Compound & Symmetry & Theory & Net moment [μB/atom] \\
\hline
LaCo3 & R-3m & DFT-r2SCAN & 0.0 \\